Computed values

substitutional zirconium impurity on a host site 4.5 Å below the stepped (211) face of rhodium by rev-vdW-DF2 -> height of Zr above the clean surface's top atoms -4.52 Å, displacement of Zr from the lattice site 0.03 Å, distance from Zr to the nearest Rh 2.72 Å, Bader charge of Zr 1.56 e, largest displacement of a host atom 0.09 Å
PtSi(011) slab with one Zr atom substituted at the Pt site 1.0 Å below its Si-terminated surface, c > a > b cell setting by rev-vdW-DF2 -> height of Zr above the clean surface's top atoms -0.31 Å, displacement of Zr from the lattice site 0.68 Å, distance from Zr to the nearest Si 2.60 Å, distance from Zr to the nearest Pt 2.84 Å, Bader charge of Zr 1.40 e, largest displacement of a host atom 0.29 Å
Ru(101̄1) slab with a single Zr-for-Ru substitution at 4.4 Å depth by rev-vdW-DF2 -> height of Zr above the clean surface's top atoms -4.33 Å, displacement of Zr from the lattice site 0.04 Å, distance from Zr to the nearest Ru 2.70 Å, Bader charge of Zr 1.42 e, largest displacement of a host atom 0.12 Å
Zr in place of one Ru atom 2.1 Å below the Al/Ru-terminated RuAl(110) surface by rev-vdW-DF2 -> height of Zr above the clean surface's top atoms -1.81 Å, displacement of Zr from the lattice site 0.30 Å, distance from Zr to the nearest Ru 2.59 Å, distance from Zr to the nearest Al 2.76 Å, Bader charge of Zr 1.18 e, largest displacement of a host atom 0.52 Å